Calculated properties

## the gas-phase ion-pair formation e⁻ + PdCp(NH2) → PdCp⁺ + NH2⁻ + e⁻
ωB97M-V//ωB97X-D3(BJ) results
remark: not checked against measurements
E_th (thermochemical, 0 K): 8.38 eV